formula  space group  system  functional  result
orthorhombic MnO6Pd3  Cmmm  double counting: following, kelvin: 600  r²SCAN+DMFT at 600 K, paramagnetic  maximum persistent local magnetic moment along one axis in the paramagnetic state (DMFT) 4.80 Bohr magnetons
monoclinic Cr2FeS4  C2/m  double counting: following, kelvin: 600  r²SCAN+DMFT at 600 K, paramagnetic  maximum persistent local magnetic moment along one axis in the paramagnetic state (DMFT) 3.65 Bohr magnetons; largest unscreened (instantaneous) local moment along one axis within DMFT 3.71 Bohr magnetons